Simulation summary

| formula | space group | system | theory | remark | result | observed |
|---|---|---|---|---|---|---|
| Nb2O5 (niobia) | I4/mmm | - | DFT-PBEsol | - | mass per unit volume 3.395 g/cm³; mean nearest-neighbour distance 1.898 Å; unit cell dimension a 5.210 Å; c-axis lattice parameter 9.581 Å; mean distance between the niobium site and the 5 closest atoms 1.906 Å | Nb2O5 (phase not stated): density 4.548 g/cm³ (293 K) |
| TiSn3O8 | Immm | - | DFT (LDA) | - | CBM effective mass 0.29 m_e | - |
| CoCu | P-6m2 | - | MACE-MPA-0 (machine-learned potential) | - | E_f 0.06 eV per atom | - |
| NiWO4 | P2/c | +1% uniaxial strain along [100] | DFT-r2SCAN | not the ground state | frequency of the lowest Γ-point optical mode (negative values denote imaginary frequencies) 95.72 cm-1 | - |
| Ru2PtNi | P4mm | +2.4% biaxial strain in the (001) plane, other dimensions held | DFT-PBE | - | DOS within ~0.2 eV of EF 1.372 states/eV per atom; mean magnitude of the group velocity on the Fermi surface 3.377 10⁵ m/s; strain energy Es 25.93 meV/atom; half-trace of the in-plane stress tensor (compression negative) 12.19 GPa | - |
| γ-molybdenum monocarbide | P-6m2 | - | DFT-r2SCAN | - | V/N 10.3 Å³/atom | - |
| Zr6TiGeO16 | C2 | -2.4% biaxial strain in the (001) plane | rigid-ion Morse (force field) | - | strain energy Es 18.79 meV/atom; half-trace of the in-plane stress tensor (compression negative) -10.86 GPa | - |
| Cs2RbBiF6 | Fm-3m | - | PBE0 | - | calculated bandgap 6.79 eV | - |